Relaxed structures from a DFT study of the aqueous cleavage of the Ge-O bond of Ge(OGeH3)(OH)2-OGeH3 (a cluster model of GeO2) by OH⁻; 3 further explicit waters

They can include metastable forms and fragments. Learned potentials proposed many of the starting structures.

The reactants' complex (3 Ge, 15 H and 8 O atoms, charge -1, singlet), relaxed in B3LYP-D4 in a continuum of water:
26
pbc="F F F"
O -0.683 0.061 -1.578
Ge -0.107 0.879 -0.176
O -1.363 1.288 1.039
O 1.094 -0.088 0.761
Ge 2.828 -0.417 0.315
O 0.669 2.427 -0.594
Ge 1.527 3.603 0.495
O -2.754 -1.118 1.297
O -0.31 -2.476 1.12
O -0.177 -2.522 -1.663
O -3.184 -0.742 -1.427
H -2.245 -0.379 -1.513
H -1.912 0.489 1.231
H 3.3 -1.421 1.375
H 3.592 0.915 0.388
H 2.853 -1.009 -1.105
H 0.613 4.835 0.614
H 1.759 2.93 1.858
H 2.844 3.937 -0.221
H -1.935 -1.668 1.277
H 0.24 -1.661 1.174
H -0.292 -2.662 0.152
H -0.321 -1.523 -1.655
H 0.749 -2.642 -1.918
H -3.766 0.013 -1.598
H -3.019 -1.048 0.349

The products' complex (3 Ge, 15 H and 8 O atoms, charge -1, singlet), relaxed in B3LYP-D4 in a continuum of water:
26
pbc="F F F"
O -0.058 0.016 3.482
Ge 0.263 -0.333 1.747
O -1.045 -1.218 1.07
O 0.501 1.258 0.946
Ge 2.002 1.909 0.148
O -0.383 -1.777 -1.404
Ge -0.809 -0.427 -2.541
O 1.852 -1.166 1.727
O -3.25 0.033 0.382
O -1.923 2.501 0.458
O 2.212 -2.182 -0.81
H 0.621 0.594 3.865
H -0.679 -1.575 -0.455
H 1.526 3.217 -0.499
H 3.05 2.151 1.248
H 2.488 0.887 -0.889
H -2.344 -0.334 -2.626
H -0.19 -0.853 -3.881
H -0.202 0.885 -2.019
H 2.035 -1.56 0.837
H -2.406 -0.452 0.653
H -3.377 -0.2 -0.55
H -1.026 2.132 0.624
H -2.483 1.694 0.405
H 1.267 -2.061 -1.103
H 2.356 -3.14 -0.813

An intermediate (3 Ge, 15 H and 8 O atoms, charge -1, singlet), relaxed in B3LYP-D4 in a continuum of water:
26
pbc="F F F"
O 0.925 0.329 2.602
Ge 0.494 -0.422 0.996
O -0.773 -1.751 0.944
O -0.866 0.867 0.732
Ge -1.667 1.891 1.971
O 1.363 0.221 -0.476
Ge 1.188 1.93 -1.071
O 1.751 -1.812 1.148
O -1.011 -2.434 -1.764
O 1.542 -1.555 -2.489
O -2.356 0.114 -1.445
H 1.601 -0.213 3.036
H -1.644 -1.324 0.977
H -2.122 1.02 3.159
H -0.696 2.993 2.435
H -2.883 2.508 1.251
H 1.242 2.897 0.122
H 2.429 2.1 -1.971
H -0.098 2.081 -1.896
H 2.634 -1.469 0.948
H -0.917 -2.344 -0.789
H -0.119 -2.189 -2.101
H 1.544 -0.908 -1.734
H 2.217 -2.211 -2.26
H -1.942 -0.746 -1.664
H -1.838 0.428 -0.662
